First-principles data

hexagonal SnTaS2 (space group P6_3/mmc, No. 194), r2SCAN-optimized geometry | HSE06 + Boltzmann transport with a constant mean free path (remark: not checked against measurements) | transverse orbital magnetoresistance ratio averaged over three axes for field times mean free path of 100 T nm 1.7 % | transverse orbital magnetoresistance ratio averaged over three axes for field times mean free path of 1000 T nm 22 % | ordinary (orbital) longitudinal magnetoresistance averaged over three axes at a field–mean-free-path product of 100 T nm 0.71 % | ordinary (orbital) longitudinal magnetoresistance averaged over three axes at a field–mean-free-path product of 1000 T nm 4.5 %
amorphous SiBCN with 8% H and one added Ru atom, charge state q = +1, electron chemical potential at midgap, average over the cells' most stable sites | DD-PBE0 on r2SCAN geometries (remark: not checked against measurements; the glass is a bond-switching model; the guest binds to a flaw of the glass in some cells; charge or spin leaves the guest in some cells; the glass settled further in some cells) | solution energy (atomic Ru reference) -4.35 eV
amorphous form of InGaZnO4, O atom (neighbours Ga at 1.90 Å (which has 3 O), Zn at 2.03 Å (4 O), In at 2.18 Å (6 O), In at 2.64 Å (6 O); 2.86 Å from the defect) at an O vacancy (charge +1; the missing O was bonded to 1 Ga and 2 Zn; nearest metals Ga at 1.7 Å, Zn at 2.1 Å, Zn at 2.4 Å, Ga at 3.2 Å and Ga at 3.4 Å) | HSE06 on r2SCAN geometries (remark: a learned potential made the glass; it may ionize in a larger cell; this form is never the stable one in HSE06) | local s spin magnetization inside the PAW sphere 0.011 electrons | p-electron spin moment of the atom within its PAW sphere 0.040 electrons
layered hexagonal phase of AlN with a scandium cation fraction of 25%, constrained to stay flat, pinned to the wurtzite polymorph's (0001) surface mesh, biaxial in-plane strain of -1%, cation disorder from a single Al36Sc12N48 SQS | LDA (remark: not checked against measurements) | ΔE relative to the wurtzite film 311.2 meV per formula unit
gas-phase dissociative electron attachment e⁻ + SiF3(NEt2) → SiF2(NEt2)⁻ + F | ωB97M-V//ωB97X-D3(BJ) (remark: not checked against measurements) | minimum energy thermochemically required for the reaction at 0 K 5.11 eV
antipolar o-HfO2 (Pbca) containing 3.12% La and 3.12% Al on a cation basis plus compensating V_O on 1.56% of the O sublattice, fully relaxed, single Hf30LaAlO63 SQS | r2SCAN+rVV10 | V per cation 32.90 Å^3
Ge(100)-(2×1), with one H on each dimer atom, etch step (*Ge)2GeF2 + HF(g) → (*Ge)GeF3 + *GeH (HF breaking the Ge-Ge back bond; once the site has reacted with 1 HF), 1.28 nm² cell | rev-vdW-DF2//r2SCAN+rVV10 (remark: r2SCAN+rVV10 missed its lab check on barriers) | activation energy from the adsorbed state 1.79 eV | transition-state energy relative to the separated reactants 1.35 eV | backward activation energy Ea,b 1.35 eV
AlH(CH3)2Cl adsorbed on Al-terminated theta-CuAl2(001) | optB88-vdW//rev-vdW-DF2 (remark: the same calculation in rev-vdW-DF2 missed its lab check; an adsorbate has partly split) | formation energy relative to Al(s), CH4(g), HCl(g) and H2(g) -1.79 eV
aqueous oxidation of the Si-Si bond of SiH3-SiH3 (a cluster model of silicon) by peracetic acid, etchant conc. 1 M, single-step oxidation, 3 added explicit H₂O | PBE0-D3(BJ)/SMD//B3LYP-D4 (remark: this method missed its lab check) | effective activation Gibbs energy at 25 °C (maximum rise above the lowest preceding minimum, reactants included) 103.9 kJ mol⁻¹ | lg(k/s⁻¹) per bond from Eyring theory at 25 °C and c(etchant) = 1 mol/L -5.4
the reaction CHCO* → CH* + CO* on Rh(111) | RPBE//rev-vdW-DF2 (remark: not checked against measurements) | energy of reaction with all species adsorbed separately -1.11 eV
sulfur–tellurium neutral-atom pair in isolation, lowest state identified, atoms colliding head-on, vs. initial relative kinetic energy | scalar-relativistic MP2 (remark: not checked against measurements) | apsis of the collision at 1 eV 1.774 angstrom | apsis of the collision at 3 eV 1.712 angstrom | apsis of the collision at 10 eV 1.576 angstrom | apsis of the collision at 30 eV 1.378 angstrom | apsis of the collision at 100 eV 1.092 angstrom | apsis of the collision at 300 eV 0.824 angstrom
gaseous Ru(Me-amd)(CO)⁺, triplet, cation of: carbonyl(N,N'-dimethylacetamidinato)ruthenium | PBE0-D3(BJ)//ωB97X-D3(BJ) | triplet-to-singlet electronic energy change 0.17 eV